Crystal, Symmetry, Case, Functional, Δn at 2090 nm, Shortest phase-matched second-harmonic wavelength [nm]
Li2InAlS4, I-4, wavelength: 2090, "crystal optics for second-harmonic generation (r2SCAN+rVV10's bands, shifted to HSE06's gap)", 0.045, 633